DFT results

K4TiVF10 in #12 was studied in MACE-MPA-0 (machine-learned potential), where its shear modulus (Hill average) equals 17.12 GPa, its Young's modulus (Hill average) equals 43.86 GPa, its Poisson's ratio (Hill average) equals 0.281, its longitudinal speed of sound in a polycrystal equals 4.676 km/s, its transverse speed of sound in a polycrystal equals 2.582 km/s and its elastic Debye temperature equals 326.9 K.
SrAl2PtO6 in #148 was studied in MACE-MPA-0 (machine-learned potential), where its shear modulus (Hill average) equals 51.16 GPa, its Young's modulus (Hill average) equals 133.3 GPa, its elastic constant C11 equals 277.8 GPa, its elastic constant C12 equals 102.7 GPa, its elastic constant C13 equals 43.80 GPa and its elastic constant C33 equals 148.9 GPa.
Within PET-OMAD-S (machine-learned potential), In2ScAl2N5 in #119 is found to have a shear modulus (Hill average) of 64.75 GPa, a Young's modulus (Hill average) of 170.8 GPa, an elastic constant C11 of 271.6 GPa, an elastic constant C12 of 73.31 GPa, an elastic constant C13 of 131.2 GPa and an elastic constant C33 of 203.9 GPa.
AgCu2Cl4 in #111 was studied in PET-MAD-S 1.6 (machine-learned potential), where its shear modulus (Hill average) equals 3.39 GPa, its Young's modulus (Hill average) equals 9.69 GPa, its elastic constant C11 equals 24.71 GPa, its elastic constant C12 equals 23.82 GPa, its elastic constant C13 equals 19.42 GPa and its elastic constant C33 equals 26.40 GPa.
Pb2MgS3 in I4/mmm was studied in MACE-MPA-0 (machine-learned potential), where its shear modulus (Hill average) equals 12.43 GPa, its Young's modulus (Hill average) equals 33.12 GPa, its elastic constant C11 equals 75.52 GPa, its elastic constant C12 equals 37.13 GPa, its elastic constant C13 equals 9.75 GPa and its elastic constant C33 equals 48.52 GPa.
Li2PbCrO4 in #121 was studied in SevenNet-l3i5 (machine-learned potential) (remark: doubtful: the cell is unstable against strain in DFT), where its shear modulus (Hill average) equals 22.13 GPa, its Young's modulus (Hill average) equals 59.39 GPa, its elastic constant C11 equals 128.0 GPa, its elastic constant C12 equals 39.22 GPa, its elastic constant C13 equals 49.14 GPa and its elastic constant C33 equals 63.14 GPa.
InGa2BSb4 in #160 was studied in PET-OMat-S (machine-learned potential), where its shear modulus (Hill average) equals 23.79 GPa, its Young's modulus (Hill average) equals 61.26 GPa, its elastic constant C11 equals 78.40 GPa, its elastic constant C12 equals 30.10 GPa, its elastic constant C13 equals 28.68 GPa and its elastic constant C33 equals 103.6 GPa.
Within DFT (PBEsol), ScAsS in #129 is found to have a shear modulus (Hill average) of 52.96 GPa, a Young's modulus (Hill average) of 135.6 GPa, an elastic constant C11 of 195.9 GPa, an elastic constant C12 of 89.59 GPa, an elastic constant C13 of 42.11 GPa and an elastic constant C33 of 192.3 GPa.
Zn2Hg4SSe5 in #156 was studied in PET-MAD-S 1.6+D3(BJ) (machine-learned potential), where its shear modulus (Hill average) equals 16.59 GPa, its Young's modulus (Hill average) equals 45.14 GPa, its elastic constant C11 equals 72.61 GPa, its elastic constant C12 equals 42.52 GPa, its elastic constant C13 equals 38.74 GPa and its elastic constant C33 equals 104.3 GPa.
Within PET-OMAD-S (machine-learned potential), ZnAuAlTe4 in #82 is found to have a shear modulus (Hill average) of 5.52 GPa, a Young's modulus (Hill average) of 15.81 GPa, an elastic constant C11 of 41.00 GPa, an elastic constant C12 of 37.76 GPa, an elastic constant C13 of 33.87 GPa and an elastic constant C33 of 56.38 GPa.
Nb4Ru4CN3 in P-1 was studied in PET-MAD-S 1.6 (machine-learned potential), where its shear modulus (Hill average) equals 113.2 GPa, its Young's modulus (Hill average) equals 298.1 GPa, its highest zone-centre vibration of the computed cell equals 689.2 cm⁻¹, its energy relative to the I4mm order equals -7.028 meV/atom, its Poisson's ratio (Hill average) equals 0.317 and its longitudinal speed of sound in a polycrystal equals 6.654 km/s.
Within SevenNet-l3i5 (machine-learned potential), TiIr3Ga2 in #123 (at a pressure of 5 GPa) is found to have a shear modulus (Hill average) of 48.66 GPa, a Young's modulus (Hill average) of 137.0 GPa, an elastic constant C11 of 315.3 GPa, an elastic constant C12 of 216.2 GPa, an elastic constant C13 of 213.5 GPa and an elastic constant C33 of 301.2 GPa.